{"compound": "AlGaK2S4", "space_group": "No. 82", "method": "derived from our DFT code (r2SCAN) and from the RPA on formation and cohesion (on r2SCAN's orbitals)", "disagreement between the RPA's formation energy and the functional's [eV per atom]": 0.04}
{"compound": "AlCoS3", "space_group": "No. 62", "method": "derived from our DFT code (r2SCAN) and from the RPA on formation and cohesion (on r2SCAN's orbitals)", "disagreement between the RPA's formation energy and the functional's [eV per atom]": 0.01}
{"compound": "SrIrAs", "space_group": "I41md", "method": "derived from our DFT code (r2SCAN) and from the RPA on formation and cohesion (on r2SCAN's orbitals)", "disagreement between the RPA's formation energy and the functional's [eV per atom]": 0.08}
{"compound": "In2Ca", "space_group": "No. 227", "method": "derived from our DFT code (r2SCAN) and from the RPA on formation and cohesion (on r2SCAN's orbitals)", "disagreement between the RPA's formation energy and the functional's [eV per atom]": 0.12}
{"compound": "ZrTe", "space_group": "No. 109", "method": "derived from our DFT code (r2SCAN) and from the RPA on formation and cohesion (on r2SCAN's orbitals)", "disagreement between the RPA's formation energy and the functional's [eV per atom]": 0.02}
{"compound": "Rh(NO2)3", "space_group": "P63", "method": "derived from VASP (r2SCAN) and from the RPA on formation and cohesion (on r2SCAN's orbitals)", "disagreement between the RPA's formation energy and the functional's [eV per atom]": 0.17}
{"compound": "NiScC2", "space_group": "No. 38", "method": "derived from VASP (r2SCAN) and from the RPA on formation and cohesion (on r2SCAN's orbitals)", "disagreement between the RPA's formation energy and the functional's [eV per atom]": 0.05}
{"compound": "Ga2Ta5P", "space_group": "No. 140", "method": "derived from our DFT code (r2SCAN) and from the RPA on formation and cohesion (on r2SCAN's orbitals)", "disagreement between the RPA's formation energy and the functional's [eV per atom]": 0.02}
{"compound": "antiperovskite AlLa3N", "method": "derived from VASP (SCAN) and from the RPA on formation and cohesion (on r2SCAN's orbitals)", "disagreement between the RPA's formation energy and the functional's [eV per atom]": 0.12}
{"compound": "AlGaCu2S4", "space_group": "No. 82", "method": "derived from our DFT code (r2SCAN) and from the RPA on formation and cohesion (on r2SCAN's orbitals)", "disagreement between the RPA's formation energy and the functional's [eV per atom]": 0.05}
{"compound": "Cu3YO6", "space_group": "No. 12", "method": "derived from VASP (r2SCAN) and from the RPA on formation and cohesion (on r2SCAN's orbitals)", "disagreement between the RPA's formation energy and the functional's [eV per atom]": 0.05}